DFT results

rev-vdW-DF2//r2SCAN+rVV10 run on NH2/NH-terminated β-Si3N4(10-10) (4.5 NH2/nm², 4.5 NH/nm²), etch step (*N)2SiF2 + HF(g) + HF(g) → (*N)SiF3 + *NH + HF(g) (HF breaking the Si-N back bond, with a second HF as the proton's relay; once the site has reacted with 1 HF), periodic slab with a lateral area of 1.32 nm² (remark: not checked against measurements; other bonds change too) finished: reaction energy (from the separated reactants to the separated products, at the best site found) = -1.06 eV
optB88-vdW//rev-vdW-DF2 run on the reaction cyclo[C(CHCHO)CHCHCHCH]* → cyclo[C(CHCH)CHCHCHCH]* + O* on Rh(100) (remark: not checked against measurements) finished: reaction energy (each species adsorbed separately) = 0.02 eV
optB88-vdW//rev-vdW-DF2 run on reaction Ir(CH2CHCHCH2)(Cp)* + O* → Ir(cyclo[CCHCHCHCH])(CH2CHCHCH2)* + OH* on Ir(100) (remark: this method puts whole depositions too far uphill; an adsorbate's ring lies on the surface, and has nearly left its metal) finished: reaction energy (each species adsorbed separately) = -4.16 eV
RPBE//rev-vdW-DF2 run on reaction COH* → OH* + C* on Al/Cu-terminated θ-CuAl2(101) (remark: not checked against measurements; the surface itself rearranges) finished: reaction energy (each species adsorbed separately) = -1.67 eV
RPBE//rev-vdW-DF2 run on the reaction COOH* → CO* + OH* on Si-terminated HfSi(210) (axes b < c < a) (remark: not checked against measurements) finished: reaction energy (each species adsorbed separately) = -1.16 eV
optB88-vdW//rev-vdW-DF2 run on dissociation of adsorbed Al(CH3)2ClI into Al(CH3)2Cl* and I* on Al-terminated ZrAl3(110) (D0₂₃ structure) (remark: this method puts whole depositions too far uphill) finished: reaction energy (each species adsorbed separately) = -0.44 eV
optB88-vdW//rev-vdW-DF2 run on ring ligand loss from adsorbed Ni(cyclo[CCHCHCHCH])(CH2CHCH2) to give Ni(CH2CHCH2)* and cyclo[CCHCHCHCH]* on the Al termination of NiAl(100) (remark: this method puts whole depositions too far uphill; an adsorbate's ring lies on the surface, and has nearly left its metal) finished: reaction energy (each species adsorbed separately) = -0.54 eV
optB88-vdW//rev-vdW-DF2 run on surface reaction AlH2F_ads → AlHF_ads + H_ads on RuAl(110), Al/Ru termination (remark: this method puts whole depositions too far uphill) finished: reaction energy (each species adsorbed separately) = 0.05 eV